DFT results

crystal; system; method; remark; ¹⁷O NMR quadrupolar coupling parameter C_Q [MHz]
underdense amorphous InGaZnO₄ of density 5.53 g/cm³; "O atom (bonded to 1 In and 2 Zn; 3.33 Å from the defect) at interstitial H (charge -1; as H on metal; nearest metals Ga at 1.7 Å, Zn at 1.8 Å, Zn at 2.1 Å, Zn at 3.3 Å and Ga at 3.7 Å)"; HSE06 on r²SCAN geometries; "such values missed their lab check; a learned potential made the glass; usually not the lowest form at this charge; includes a lasting rearrangement of the glass"; 4.43